Computed values

| Compound | Symmetry | Case | Method | Remark | Result |
|---|---|---|---|---|---|
| cinnabar CdTe | - | substitutional P on the Cd site, 1 out of 12 | LDA | doubtful: it includes the strain energy of another functional's geometry | ΔE_sub 1.99 eV |
| MoN2(11-20) slab | P-6m2, no. 187 | 5.8 Å thick film | vdW-DF3-opt1 | doubtful: it includes the strain energy of another functional's geometry | surface formation energy 3.44 J m-2 |
| Ti3InN | Cmmm, no. 65 | substitutional B on the N site, 1 out of 6 | HSE06 | - | electronic density of states near the Fermi level (within about 0.4 eV) 0.469 states/eV per atom |
| Ag2Cu3F8(110) slab | C2/m, no. 12 | 15.3 Å thick film | PBEsol+U | - | net magnetization 0.23 μ_B/atom |
| VMoN | P4/nmm, no. 129 | - | r2SCAN | - | a 2.904 angstrom; unit cell dimension c 7.867 angstrom; density 8.053 g/cm^3; mean nearest-neighbor separation 2.063 angstrom; minimum atomic pair distance r_min 2.062 angstrom |
| HfTiS2Se2 | Pm | neutral S vacancy (next to 1 Hf and 2 Ti), 24-atom cell, from the pure elements | optB88-vdW | doubtful: it includes the strain energy of another functional's geometry | formation energy E_f 2.64 eV |
| BaCuCoF6(100) slab | C2, no. 5 | 5.6 Å thick film | PBEsol | - | conduction band minimum below the vacuum level 5.34 eV |
| half-Heusler MgCuSb(110) slab | - | 8.7 Å thick film | r2SCAN | - | surface formation energy 0.82 J m-2 |
| Ti6Mo2Al3Co | Cmmm, no. 65 | - | EAM (force field) | - | K0 100 GPa |
| TlPS3 | Immm, no. 71 | neutral S antisite on the P site, 40-atom simulation cell | HISS | - | calculated largest gap near EF 1.448 eV; calculated highest occupied to lowest unoccupied eigenvalue gap 1.409 eV; net magnetic moment of the simulation cell (spin only) 1 Bohr magnetons; maximum spin magnetic moment on a single atom 0.223 Bohr magnetons |
| Zr2VFe3 | R-3m, no. 166 | substitutional Na on the Zr site, 1 out of 8 | r2SCAN | doubtful | electronic density of states near the Fermi level (within about 0.4 eV) 0.737 states/eV per atom; spin polarization around the Fermi energy 12.09 %; net magnetic moment of the simulation cell (spin only) 14.02 Bohr magnetons; maximum spin magnetic moment on a single atom 2.468 Bohr magnetons |
| La2PtGa(010) slab | P2_1/m, no. 11 | 10.8 Å thick film | r2SCAN | - | surface formation energy 0.94 J m-2 |